Calculations on a Co atom occupying a Cr lattice site in Cr₄Fe₅ (space group I4/mmm) (1 in 12) with SOGGA11 (remark: doubtful: it includes the strain energy of another functional's geometry) yield a substitution energy of -0.31 eV.
With DFT-PBEsol, we obtain for a neutral Zn-on-Ga antisite in Sc4RhZnGa2 (space group R-3m) (32-atom cell) an electronic density of states near the Fermi level (within about 0.4 eV) of 0.560 states/eV per atom.
With hybrid DFT (HSE06), we obtain for a neutral Pt vacancy in Ba₂Pt₆GaAs (space group R-3m) (30-atom cell) an electronic density of states near the Fermi level (within about 0.4 eV) of 0.258 states/eV per atom.
Calculations on RbCrSe₂ (space group P-3m1) with HSEsol yield a calculated band-gap energy of 1.48 eV.
With DD-RSH-CAM, we obtain for a Si atom occupying a Ni lattice site (site 2 of 2) in α-nickel(II) molybdate (1 in 4) (remark: doubtful) a calculated largest eigenvalue gap in the neighborhood of the Fermi level of 1.903 eV, a calculated occupied-unoccupied gap of 1.682 eV, a net μ_spin per cell of 4 Bohr magnetons and a maximum spin magnetic moment on a single atom of 1.799 Bohr magnetons. When undoped NiMoO4 (C2/m) is measured, the optical gap is 2.81 eV (powder, UV-Vis diffuse reflectance).
With hybrid DFT (HSE06), we obtain for a sheet of VTaCSe2 an electronic density of states near the Fermi level (within about 0.4 eV) of 0.202 states/eV per atom.
Calculations on a neutral Y antisite on the Pd site (next to 8 Pd and 4 Y) in Y₂Pd₅Ag (space group I4/mmm) (32-atom cell, from the pure elements) with DFT (r2SCAN) yield an E_f of 1.66 eV.
Calculations on the (010) surface of HfZrSn (space group Pnma) (9.6 Å film) with DFT (r2SCAN) yield a vacuum work function of 4.16 eV.
Calculations on Hf₄O (space group Pm-3m) with HISS yield an electronic density of states near the Fermi level (within about 0.4 eV) of 0.443 states/eV per atom.
With TASK, we obtain for the (100) surface of GaAl2AsSb2 (space group I-4m2) (10.6 Å film) an E_vac − E_VBM of 4.96 eV.
Calculations on a neutral Sr vacancy in Sr₂ZrTiO₆ (space group C2/m) (30-atom cell, from the pure elements) with hybrid DFT (HSE06) (remark: doubtful: it includes the strain energy of another functional's geometry) yield an E_f of 10.20 eV.
With DFT-PBEsol, we obtain for a Cu atom occupying a Fe lattice site (next to 4 Fe and 4 Ge) in inverse Heusler Fe₂CoGe (25% Cu) an electronic density of states near the Fermi level (within about 0.4 eV) of 0.688 states/eV per atom, a near-EF spin polarization of -34.57 %, a net μ_spin per cell of 9.227 Bohr magnetons and a maximum spin magnetic moment on a single atom of 2.614 Bohr magnetons.
With DFT (r2SCAN), we obtain for a neutral O interstitial in Sc2In2S (space group R-3m) (35-atom cell) an electronic density of states near the Fermi level (within about 0.4 eV) of 0.530 states/eV per atom.
With WC, we obtain for a neutral Cd interstitial in K2CdN12 (space group C2/m) (45-atom cell) a calculated largest eigenvalue gap in the neighborhood of the Fermi level of 2.681 eV and a calculated occupied-unoccupied gap of 2.681 eV.
With SOGGA, we obtain for Ga substituting for Zn in Ti2PdZn (space group F-43m) (1 in 8) (remark: doubtful: it includes the strain energy of another functional's geometry) a substitution energy of -0.62 eV.
With hybrid DFT (HSE06), we obtain for the (001) surface of MgB2C2 (space group Pnnm) (6.9 Å film) a mean nearest-neighbor separation of 1.621 Å, a slab thickness between the outermost nuclei of 6.235 Å and a closest atom–atom distance of 1.395 Å.
Calculations on CaMnIrO₄ (space group P2/m) with SevenNet-0 (machine-learned potential) yield a mean atomic volume of 13.7 Å³ per atom.
With DD-r2SCANH, we obtain for a neutral Zn vacancy (next to 4 S) in Cd₃Zn₃S₄Se₂ (space group P-4m2) (24-atom cell) (remark: doubtful: the moment doesn't fit the electron count, so bands are partly filled on this k-mesh) a calculated largest eigenvalue gap in the neighborhood of the Fermi level of 1.831 eV, a calculated occupied-unoccupied gap of 0.000 eV, a net μ_spin per cell of 1 Bohr magnetons and a maximum spin magnetic moment on a single atom of 0.219 Bohr magnetons.
Calculations on a neutral Mo vacancy (site 2 of 3) in TaMo3SSe7 (space group P3m1) (36-atom cell, from the pure elements) with rev-vdW-DF2 yield an E_f of 5.27 eV.
Calculations on PtCoCu₂Al₄ (space group I4/mmm) with PBEsol+DMFT yield a long-time d-shell moment in the paramagnet (maximum over sites) of 0.322 Bohr magnetons, a maximum equal-time d-shell moment of 1.360 Bohr magnetons and a quasiparticle mass enhancement 1/Z of 1.313.
With PET-OMAD-S (machine-learned potential), we obtain for a neutral Al antisite on the Ga site (site 2 of 4) in Ga₂AlPSb₂ (space group P1) (36-atom cell, from the pure elements) an E_f of -0.15 eV.
With rSCAN, we obtain for Ga4PSb3 (space group P-43m) (remark: doubtful: the cell isn't fully relaxed) a mean atomic volume of 26.5 Å³ per atom.
With DFT-PBEsol, we obtain for the (010) surface of Ti3C2N (space group Immm) (6.4 Å film) an electronic density of states near the Fermi level (within about 0.2 eV) of 0.263 states/eV per atom.
Calculations on a Pd atom occupying a Bi lattice site in rhombohedral double perovskite Ba₂BiTaO₆ (1 in 4) with hybrid DFT (HSE06) (remark: doubtful) yield a net μ_spin per cell of 1.003 Bohr magnetons.